Simulation summary

MACE-MPA-0 (machine-learned potential) predicts that wurtzstannite Cu2MnGeSe4 has an incompressibility of 54 GPa.
PET-OMat-S (machine-learned potential) gives Fe4IrRhSi2 (P-4m2, No. 115) an incompressibility of 208 GPa.
MACE-MPA-0 (machine-learned potential) predicts that TiTaMo5 (Fmm2) has an incompressibility of 256 GPa.
MACE-MPA-0 (machine-learned potential) gives Li2NiBr5 (Cm, No. 8) an incompressibility of 11 GPa.
rev-vdW-DF2 predicts that TiZrS2Se2 (P-3m1, No. 164) has an incompressibility of 38 GPa.
DFT (r2SCAN) gives Nb2Au4Cd3 (P-3m1, No. 164) an incompressibility of 132 GPa.
optB88-vdW predicts that Sr3SnS (Pm-3m, No. 221) has an incompressibility of 37 GPa.
PET-MAD-S 1.6 (machine-learned potential) gives BAl3P2As2 (Cmm2) an incompressibility of 86 GPa.
PET-OMat-S (machine-learned potential) predicts that Ti2HfVN4 (R3m) has an incompressibility of 250 GPa.
DFT (r2SCAN) gives TiNiGe (P-6m2, No. 187) an incompressibility of 167 GPa.
PET-OMat-S (machine-learned potential) predicts that Sc4MnPd2Zn (R-3m, No. 166) has an incompressibility of 88 GPa.
PBEsol+U gives cubic BaZrO3 (Pm-3m, No. 221) an incompressibility of 163 GPa.
PET-MAD-S 1.6+D3(BJ) (machine-learned potential) predicts that Mg2SnTe4 (I-42m, No. 121) has an incompressibility of 23 GPa.
WC gives LiInGeSe4 (I-4, No. 82) an incompressibility of 30 GPa.
DFT (PBEsol) gives LaCoGa6 (P4/mmm, No. 123) an incompressibility of 94 GPa.
DFT (PBEsol) gives Pd2Ni (I4/mmm, No. 139) (FM ordering) an incompressibility of 207 GPa.
PET-OMat-S (machine-learned potential) gives SbS (P63/mmc) an incompressibility of 66 GPa.
GFN1-xTB (tight binding) predicts that Ga3AlNAs3 (P3m1, No. 156) has an incompressibility of 66 GPa.
MACE-MPA-0 (machine-learned potential) predicts that Ni2AgAl3 (P3m1, No. 156) has an incompressibility of 103 GPa.
DFT (PBEsol) predicts that MgBeSi2P4 (I-4) has an incompressibility of 86 GPa.
MACE-MPA-0 (machine-learned potential) predicts that KGaGeO4 (C2, No. 5) has an incompressibility of 48 GPa.
DFT (r2SCAN) predicts that Ni3Au3Ga2 (Pmmm, No. 47) has an incompressibility of 170 GPa.
PET-OMat-S (machine-learned potential) gives Ag6Si (P4/mmm, No. 123) an incompressibility of 80 GPa.
PET-OMAD-S (machine-learned potential) predicts that Mg8Ag6AlIn (I4/mmm, No. 139) has an incompressibility of 60 GPa.